Computed values

## Cu8 Ir1 (I4/mmm), (110)-oriented surface, 10.8 Å film
rMS-RPBEl results
density of electronic states g(E) within roughly 0.2 eV on either side of the Fermi level: 0.474 states/eV per atom

## Hg2 S3 Te1 Zn2 (P3m1), (11-20)-oriented surface, 6.1 Å film
r2SCAN+D4 results
theoretical direct band gap: 1.769 eV

## Fe1 Mo1 Ta2 (Fm-3m)
PET-OMat-S (machine-learned potential) results
remark: without LO-TO splitting
highest-frequency Γ mode without LO–TO splitting: 248 1/cm

## SrMg2Zn2 (I4/mmm), (100) surface, 8.8 Å film
optB88-vdW results
E_vac − E_F: 3.45 eV

## Ag1 Bi1 In1 (Immm), (001)-oriented surface, 11.7 Å film
HISS results
E_vac − E_F: 4.37 eV

## Au3 Se4 V1 (P-43m)
r²SCAN results
hole effective mass m_h* harmonically averaged over directions: 0.398 m_0

## Fe2 Pb3 Rh8 Sn1 Zn2 (I4/mmm)
r²SCAN results
net spin moment: 0.52 μB/atom

## wurtz-stannite MgCu2SiSe4, substitutional rhodium on the silicon site, 1 in 4
r²SCAN results
lattice constant a: 7.958 Å
b: 6.752 Å
c-axis lattice parameter: 6.556 Å
average bond length at the dopant site (4 nearest neighbors): 2.392 Å
volumetric strain based on volume per atom: 0.237 %

## As2 Sb1 Sn4 (I-42m), substitutional cadmium on the antimony site, 1 in 5
r²SCAN results
density of electronic states g(E) within roughly 0.4 eV on either side of the Fermi level: 0.265 states/eV per atom

## Sn1 Te4 Y4 (C2/m), (010)-oriented surface, 6.4 Å film
r²SCAN results
nearest-neighbor distance averaged over all atoms: 2.995 Å
film thickness measured between the outermost atomic centers: 4.872 Å
min. internuclear distance: 2.949 Å

## Cu1 Mg4 Pd5 (P4/mmm), (110)-oriented surface, 8.9 Å film
GGA-PBEsol results
E_surf: 1.30 J m-2

## platinum (Fm-3m), iron on a lattice site, 1 in 27
rev-vdW-DF2 results
remark: doubtful: it includes the strain energy of another functional's geometry
ΔE_sub: -0.85 eV

## Ag2 S3 Si1 (Cmc2_1)
r²SCAN results
E_f: -0.47 eV per atom

## spinel ZnGa2O4 (Fd-3m), Be substituting for Zn, 1 in 4
AM05 results
remark: doubtful: it includes the strain energy of another functional's geometry
ΔE_sub: -1.36 eV

## Hf5Si4 (P63/mcm), As substituting for Si (8-fold site), 4.17% As
r²SCAN results
density of electronic states g(E) within roughly 0.4 eV on either side of the Fermi level: 0.399 states/eV per atom

## Ti2TaCo3 (P4/mmm), Hf substituting for Ti, 1 in 8
MS-PBEl results
remark: doubtful: the cells may be in different spin or electronic states, so their differences needn't come from the stated change
density of electronic states g(E) within roughly 0.4 eV on either side of the Fermi level: 0.718 states/eV per atom
spin polarisation in the vicinity of the Fermi level: 26.39 %
cell spin magnetic moment: 11.31 μB
maximum spin magnetic moment on a single atom: 1.198 μB